Calculated properties

| Formula | Theory | Remark | Result |
|---|---|---|---|
| tetragonal ScPO4 (110) with a bcc Mo (110) overlayer | r2SCAN+rVV10 with HSE06 band edges | this method failed a lab check: a barrier's change between two metals on one substrate | electron barrier 1.91 eV; hole barrier 4.80 eV |
| P21/m ZrTe3(001) on Fm-3m NaCl(100) | r2SCAN+rVV10 | this method failed a lab check: work of separation | work of separation 0.255 J/m² |
| cubic RbCl (100) with a hexagonal Ti (0001) overlayer | r2SCAN+rVV10 with HSE06 band edges | this method failed a lab check: a barrier's change between two metals on one substrate | electron barrier 0.441 eV; hole barrier 5.85 eV |
| Gd3Si5 on InAs(110) | r2SCAN with HSE06 band edges | this method failed a lab check: a barrier's change between two contacts on one III–V crystal; this method failed a lab check: a barrier's change between two nitrides or other such compounds on Si or Ge; 4f levels left out | electron barrier -0.787 eV; hole barrier 1.04 eV |
| interface of NaSbO3 with PbSn0.5Ti0.5O3, coherently strained to (001)-oriented SrTiO3 | a dielectric-dependent hybrid + SOC | - | hole barrier from the first layer into the second -1.68 eV; calculated first layer's gap 3.31 eV; calculated second layer's gap 3.08 eV |
| cubic BaF2 (111) on top of orthorhombic Ag5SbS4 (010) | r2SCAN+rVV10 with HSE06 band edges | - | valence offset (film less substrate) -3.40 eV; conduction offset (film less substrate) 3.95 eV |
| cubic SrTiO3 (110) grown on cubic SiGe (110) | r2SCAN+rVV10 | - | work of separation 1.80 J/m²; shortest distance across 1.71 Å; interface dipole -1.23 eV |
| cubic BaF2 (111) with a fcc Pt (111) overlayer | r2SCAN+rVV10 with HSE06 band edges | this method failed a lab check: a barrier's change between two metals on one substrate | electron barrier 4.64 eV; hole barrier 4.20 eV |